First-principles data

1. α-Al2O3 (R-3c), interstitial O, net spin 2 μB at charge +2 and 1 μB at charge +1: DD-r2SCAN (remark: the same atoms are lower as another defect; the spin is unsure; such values missed their lab check) emission FWHM at 0 K for electron capture in charge state +2 0.73 eV
2. SiH2 adsorbed on Si-terminated TaSi2(10-12): RPBE//rev-vdW-DF2 (remark: the same calculation in rev-vdW-DF2 missed its lab check) ΔE_form (ref. SiH4(g) and H2(g)) -0.40 eV
3. ionizing electron collision that splits a free CF molecule to give F + C⁺ + 2e: B2GP-PLYP-D3(BJ)//ωB97X-D3(BJ) (remark: not checked against measurements) 0 K thermochemical threshold energy 16.91 eV
4. complex of Mo-site vanadium and a neighboring hydrogen adatom in freestanding single-layer 2H-MoSe2: r2SCAN+rVV10 (remark: the same atoms are lower as another defect; a lower bound, as the guest's own compounds aren't counted; not checked against measurements) formation energy of the neutral defect in the Mo-rich limit, with V and H chemical potentials taken from bcc V and gaseous H2 0.66 eV, formation energy of the neutral defect in the Se-rich limit, with V and H chemical potentials taken from bcc V and gaseous H2 -1.39 eV
5. ThSi2-type barium digermanide (#141), r2SCAN-optimized geometry: LAK Sharvin conductance per unit area through the (001) plane 0.182 ×10¹⁵ S/m², Sharvin conductance per unit area through the (100) plane 0.247 ×10¹⁵ S/m², Sharvin conductance per unit area through the (110) plane 0.261 ×10¹⁵ S/m², Sharvin conductance per unit area through the (101) plane 0.244 ×10¹⁵ S/m², Sharvin conductance per unit area through the (111) plane 0.259 ×10¹⁵ S/m²
6. gaseous AlH3(OMe2), name: (dimethyl ether)trihydridoaluminium: r2SCAN-D4//ωB97X-D3(BJ) (remark: not checked against measurements; the ion is at best metastable) anion vertical detachment energy (anion consists of loosely bound fragments) 1.33 eV
7. low-cristobalite SiO2(101) with 4.9 single silanol groups per square nanometre, reaction O-Hf(C5H5)(NMe2)2* + HCOOH → O-Hf(C5H5)(NMe2)(O2CH)* + HNMe2 (co-reactant's ligand exchange; following O-H* + HfCp(NMe2)3 → O-Hf(C5H5)(NMe2)2* + HNMe2; the grafted Hf is bonded to one O of the surface), cell cross-section 1.63 nm² parallel to the surface: HSE06-D3(BJ)//r2SCAN+rVV10 (remark: r2SCAN+rVV10 missed its lab check on barriers) activation energy from the adsorbed state 0.09 eV, transition-state energy relative to the separated reactants -0.31 eV, energy barrier of the reverse surface reaction, from adsorbed products 0.99 eV, effective energy barrier including the desorption step (largest climb from any state to any later state) 0.46 eV
8. CF3CHO* dissociation to CF3CO* + H* at the (0001) surface of ruthenium: r2SCAN+rVV10//rev-vdW-DF2 (remark: not checked against measurements) energy change of the surface reaction, each species adsorbed on its own -0.34 eV
9. low-density amorphous structure of InGaZnO4 at 4.75 grams per cubic centimetre, In atom (bonded to 4 O at 2.02 to 2.10 Å), melt-quench model no. 4, without defects: r2SCAN meta-GGA (remark: such values missed their lab check, which had only other elements; a learned potential made the glass) ¹¹⁵In quadrupole coupling C_Q (eQV_zz/h) 340 MHz, electric-field-gradient (EFG) asymmetry η 0.72
10. Ta2C (tantalum hemicarbide) (#164), hydrogen interstitial migration, highest saddle point for diffusion in the (001) plane, H coordinated by 3 Ta: r2SCAN meta-GGA minimum H-Ta distance 1.80 Å, distance from H to the nearest ideal Ta lattice site 1.72 Å, jump length of H 1.88 Å
11. Ge (Fd-3m) with P on 3.12% of the Ge sites (1.4×10²¹ cm⁻³), periodic array of neutral dopants, at the undoped r2SCAN lattice, no spin-orbit coupling, conduction band edge taken at L: HSE06 on r2SCAN geometries (remark: not checked against measurements; the Fermi level is uncertain; the sampled k-points may miss some valleys) E_F − E_CBM 0.518 eV
12. fluorinated β-Ga2O3(010), with 11.6 F per nm², reaction Ga* + pyridine(g) → Ga(py)* (py = pyridine) at a top Ga atom (originally bonded to 3 F and 2 O), 1.37 nm² cell: r2SCAN+rVV10 (remark: not checked against measurements; the surface is metastable, as it has a lower form) ligand-uptake reaction energy -2.16 eV
13. the reaction Ti(HF)NF2* → TiNF2* + HF* on N/Ti-terminated TiN(100): harmonic transition-state theory on optB88-vdW//rev-vdW-DF2 (remark: the same calculation in rev-vdW-DF2 missed its lab check on barriers; a bond is so stretched that an adsorbate may be little more than its pieces; freeing the products takes more than this barrier; a reactant or product has no intact minimum) log10 of the forward rate constant in s⁻¹ at 200 °C 11.1, log10 of the forward rate constant in s⁻¹ at 300 °C 11.4, log10 of the forward rate constant in s⁻¹ at 400 °C 11.7
14. gaseous LuOF, name: fluorooxolutetium: binary-encounter-Bethe (BEB) theory on Hartree-Fock orbitals with an ωB97M-V threshold (remark: not checked against measurements; Hartree-Fock's electronic state may differ from DFT's) peak total electron-impact ionisation cross-section 7.56 Å², E(σ_max) for electron-impact ionization 96 eV
15. breakdown of Mo(CH2CHCH2)(CO) already adsorbed on molybdenum (110) into Mo(CO)* and CH2CHCH2*: harmonic transition-state theory on optB88-vdW//rev-vdW-DF2 (remark: the same calculation in rev-vdW-DF2 missed its lab check on barriers) log10 of the forward rate constant in s⁻¹ at 200 °C 6.6, log10 of the forward rate constant in s⁻¹ at 300 °C 7.7, log10 of the forward rate constant in s⁻¹ at 400 °C 8.5, log10 of the site-normalized backward rate constant in s⁻¹ at unit coverages, 300 °C 10.1
16. gaseous SiH3(CF3), name: (trifluoromethyl)silane: binary-encounter-Bethe (BEB) theory on Hartree-Fock orbitals with an ωB97M-V threshold (remark: not checked against measurements) peak total electron-impact ionisation cross-section 7.89 Å², E(σ_max) for electron-impact ionization 96 eV